Calculations on orthorhombic Al2MoTi (010) (Imm2) (6.3 Å film) with optB88-vdW (remark: doubtful: the average over energy may be far from the value at the Fermi level itself, and can even change the other way) yield a density of states within about 0.2 eV of the Fermi level of 0.767 states/eV per atom. With r2SCAN, we obtain for a (110) film of IrScYZn (about 10 Å thick, with Lu for the outermost Sc) a density of states within about 0.2 eV of the Fermi level of 0.757 states/eV per atom. Calculations on a (010) film of CrMo (about 11 Å thick ({110} on the underlying cubic axes)) with rSCAN yield a density of states within about 0.2 eV of the Fermi level of 0.857 states/eV per atom. Calculations on hexagonal Al3FeTi2 (10-10) (P63/mmc) (13.1 Å film) with PBEsol yield a density of states within about 0.2 eV of the Fermi level of 1.078 states/eV per atom, a spin polarisation near the Fermi level of 4.97 % and a largest spin moment on one atom of 0.327 μB. Calculations on a (001) film of VW (about 9 Å thick ({110} on the underlying cubic axes), with Cr for the outermost V) with r2SCAN yield a density of states within about 0.2 eV of the Fermi level of 0.772 states/eV per atom. Calculations on a (101) film of RuV5W4 (about 9 Å thick ({510} on the underlying cubic axes), with Ta for the outermost V) with PBEsol yield a density of states within about 0.2 eV of the Fermi level of 0.928 states/eV per atom. Calculations on monoclinic Ag2Ca3Ge4 (C2/m) with LDA yield a density of states within about 0.2 eV of the Fermi level of 0.388 states/eV per atom. Calculations on a (001) film of BaRhIn2 (about 8 Å thick) with PBEsol yield a density of states within about 0.2 eV of the Fermi level of 0.529 states/eV per atom. With PBEsol, we obtain for tetragonal BaIrZr (100) (P4/nmm) (14.0 Å film) a density of states within about 0.2 eV of the Fermi level of 1.085 states/eV per atom. Calculations on trigonal Bi2La3S (11-20) (P-3m1) (8.9 Å film) with LDA yield a density of states within about 0.2 eV of the Fermi level of 0.435 states/eV per atom. With PBEsol, we obtain for a (110) film of AgFeZr4 (about 9 Å thick) a density of states within about 0.2 eV of the Fermi level of 1.005 states/eV per atom. With MS0, we obtain for a (110) film of AgInPtSc (about 12 Å thick) (remark: doubtful) a density of states within about 0.2 eV of the Fermi level of 0.444 states/eV per atom. With PBEsol, we obtain for the (10-10) surface of Sn2GeSi (P-3m1) (7.3 Å film, hydrogen-capped) a density of states within about 0.2 eV of the Fermi level of 0.056 states/eV per atom and a surface energy relative to the bulk and H2 molecules of 0.164 J/m². With r2SCAN, we obtain for the (100) surface of MgLaCuGa2 (I-4m2) (4.3 Å film) a density of states within about 0.2 eV of the Fermi level of 0.768 states/eV per atom. Calculations on monoclinic Ga3Mg2Pd2 (001) (C2/m) (12.4 Å film) with WC (remark: doubtful) yield a density of states within about 0.2 eV of the Fermi level of 0.352 states/eV per atom. With PBEsol, we obtain for cubic FeInRh2 (110) (Fm-3m) (4.4 Å film) a density of states within about 0.2 eV of the Fermi level of 0.686 states/eV per atom, a spin polarisation near the Fermi level of -17.87 % and a largest spin moment on one atom of 3.161 μB.